With DFT (r2SCAN), we obtain for Ag at the Σ13 symmetric tilt grain boundary of hcp Ru with boundary plane (31-40) and tilt axis [0001] (solute on the Ru site 0.7 Å away from the interface plane, boundary area of 0.83 nm² per solute atom) (remark: this method missed its lab check) a solute binding energy relative to a substitutional site in bulk Ru, negative if bound of -0.39 eV.